DFT (PBEsol) predicts that Nb3VSi2C2 [P3m1] has an electronic density of states near the Fermi level (within about 0.2 eV) of 0.419 states/eV per atom, a Voigt–Reuss–Hill shear modulus of 113.0 GPa, a VRH-averaged elastic modulus E of 289.2 GPa, an elastic stiffness coefficient c11 of 316.8 GPa, an elastic stiffness coefficient c12 of 142.1 GPa and an elastic stiffness coefficient c13 of 183.9 GPa.
BLYP predicts that tetragonal TiMo₇ [P4/mmm, No. 123] ((001) biaxial strain, ε∥ = -3%, ε⊥ = 0) has an electronic density of states near the Fermi level (within about 0.2 eV) of 0.510 states/eV per atom.
HSE06 hybrid DFT gives tetragonal EuLa₂Ga₃ [P4/mmm, No. 123] an electronic density of states near the Fermi level (within about 0.2 eV) of 0.490 states/eV per atom, a spin polarization ratio near the Fermi energy of 8.32 %, a Voigt–Reuss–Hill shear modulus of 29.68 GPa, a VRH-averaged elastic modulus E of 73.31 GPa, an elastic stiffness coefficient c11 of 69.19 GPa and an elastic stiffness coefficient c12 of 35.31 GPa.
AM05 gives Pd2Si3 [P63/mmc] an electronic density of states near the Fermi level (within about 0.2 eV) of 0.274 states/eV per atom, a Voigt–Reuss–Hill shear modulus of 30.13 GPa, a VRH-averaged elastic modulus E of 84.92 GPa, an elastic stiffness coefficient c11 of 183.8 GPa, an elastic stiffness coefficient c12 of 156.3 GPa and an elastic stiffness coefficient c13 of 112.7 GPa.
LAK gives monoclinic Ga₂BAlN₃Sb [Pm, No. 6] (using the Ga₂BAlN₃As cell parameters) an electronic density of states near the Fermi level (within about 0.2 eV) of 0.037 states/eV per atom.
HSE06 hybrid DFT gives tetragonal PdNi₂Al₃ [P4/mmm, No. 123] an electronic density of states near the Fermi level (within about 0.2 eV) of 0.295 states/eV per atom.
vdW-DF-cx gives NbNi6Si [P-6m2] an electronic density of states near the Fermi level (within about 0.2 eV) of 0.423 states/eV per atom.
r2SCAN+rVV10 predicts that NiAg3 [I4/mmm] has an electronic density of states near the Fermi level (within about 0.2 eV) of 0.455 states/eV per atom and an average Fermi velocity of 6.049 10⁵ m/s.
OFR2 predicts that Cu2SiTe3 [Imm2] has an electronic density of states near the Fermi level (within about 0.2 eV) of 0.136 states/eV per atom.
rMS-RPBEl predicts that tetragonal NbW₅Ta₂ [I4/mmm, No. 139] has an electronic density of states near the Fermi level (within about 0.2 eV) of 0.468 states/eV per atom.
r2SCAN meta-GGA gives NbCr2C2 [R-3m] an electronic density of states near the Fermi level (within about 0.2 eV) of 0.902 states/eV per atom.
HSE06 hybrid DFT predicts that tetragonal Pd₃PtGeSi₃ [P4mm, No. 99] has an electronic density of states near the Fermi level (within about 0.2 eV) of 0.294 states/eV per atom.
mBEEF gives rhombohedral CaYIrRh₃ [R3m, No. 160] (+3.6% [0001]/[1-100] shear strain) an electronic density of states near the Fermi level (within about 0.2 eV) of 0.772 states/eV per atom, an E_strain of 4.067 meV per atom and a shear stress component of 2.022 GPa.
r2SCAN+rVV10 predicts that NbRuSi [P-6m2] (+3% biaxial strain in the (10-10) plane) has an electronic density of states near the Fermi level (within about 0.2 eV) of 0.553 states/eV per atom, an average Fermi velocity of 5.082 10⁵ m/s, an E_strain of 29.99 meV per atom and an avg. in-plane stress (+ = tension) of 10.24 GPa.
MS-PBEl gives trigonal TaWSi₂C₄ [P3m1, No. 156] an electronic density of states near the Fermi level (within about 0.2 eV) of 0.295 states/eV per atom.
r2SCAN meta-GGA gives monoclinic TaSb₄ [C2/c, No. 15] (using the VSb₄ cell parameters) (remark: doubtful: it relaxed to a cell whose proportions differ from the given one's by over 8%) an electronic density of states near the Fermi level (within about 0.2 eV) of 0.485 states/eV per atom.
OFR2 predicts that tetragonal IrNiPb₄ [P4/mmm, No. 123] has an electronic density of states near the Fermi level (within about 0.2 eV) of 0.452 states/eV per atom.
HISS gives iridium (uniaxial [110] strain of +1.6%, laterally clamped) an electronic density of states near the Fermi level (within about 0.2 eV) of 0.648 states/eV per atom and an average Fermi velocity of 10.06 10⁵ m/s.
MVS predicts that orthorhombic Ta₅Pt [Cmmm, No. 65] has an electronic density of states near the Fermi level (within about 0.2 eV) of 0.746 states/eV per atom.
DFT (PBEsol) gives orthorhombic Sr₂Cu₃O₅ [Cmmm, No. 65] an electronic density of states near the Fermi level (within about 0.2 eV) of 0.315 states/eV per atom.
r2SCAN meta-GGA gives orthorhombic Y₂Cu₂Zn [Immm, No. 71] an electronic density of states near the Fermi level (within about 0.2 eV) of 0.764 states/eV per atom, an unscreened plasma energy averaged over polarisation directions of 4.128 eV and a ρ × λ (directional average) of 12.83 10⁻¹⁶ Ω m².
HSE06 hybrid DFT gives tetragonal TiRhCo₂ [I4/mmm, No. 139] (under 4.5 GPa pressure) an electronic density of states near the Fermi level (within about 0.2 eV) of 0.656 states/eV per atom and an average Fermi velocity of 3.455 10⁵ m/s.
mBEEF predicts that cubic ScCdPt₄ [F-43m, No. 216] has an electronic density of states near the Fermi level (within about 0.2 eV) of 0.379 states/eV per atom.
DFT-LDA predicts that hexagonal Zr₆GaGe [P-6m2, No. 187] (remark: doubtful) has an electronic density of states near the Fermi level (within about 0.2 eV) of 0.643 states/eV per atom.
SOGGA gives hexagonal TiZrSnC [P6₃mc, No. 186] an electronic density of states near the Fermi level (within about 0.2 eV) of 0.435 states/eV per atom.
DFT (PBEsol) gives orthorhombic TaW₂MoN₄ [Pmm2, No. 25] an electronic density of states near the Fermi level (within about 0.2 eV) of 0.443 states/eV per atom, a Voigt–Reuss–Hill shear modulus of 200.1 GPa, a VRH-averaged elastic modulus E of 511.5 GPa, a Poisson's ratio from the Hill-averaged bulk and shear moduli of 0.278, a polycrystalline longitudinal elastic wave velocity vl of 6.744 km/s and an isotropic aggregate VS of 3.740 km/s.
DFT-LDA gives L1₂-ordered Pt₃Ag (+1.6% uniaxial strain parallel to [001]) an electronic density of states near the Fermi level (within about 0.2 eV) of 0.886 states/eV per atom, an average Fermi velocity of 4.425 10⁵ m/s, an E_strain of 1.356 meV per atom and a uniaxial stress (+ tensile, − compressive) of 2.019 GPa.
MS-B86bl gives WC-type tantalum(III) nitride an electronic density of states near the Fermi level (within about 0.2 eV) of 0.032 states/eV per atom.
r2SCAN+rVV10 gives Nb5Cr [P4/mmm] an electronic density of states near the Fermi level (within about 0.2 eV) of 1.253 states/eV per atom.
mTASK predicts that Ca2FeCo3Si2P2 [C2] (+2.4% biaxial strain in the (001) plane) has an electronic density of states near the Fermi level (within about 0.2 eV) of 0.419 states/eV per atom.
AM05+SOC predicts that cubic copper(I) tetrathiophosphate [P-43m, No. 215] (using the Cu₃PSe₄ cell parameters) has an electronic density of states near the Fermi level (within about 0.2 eV) of 0.206 states/eV per atom.
revTPSS gives Mo3WN4 [P-6m2] (+1.6% uniaxial strain along [11-20]) an electronic density of states near the Fermi level (within about 0.2 eV) of 0.525 states/eV per atom.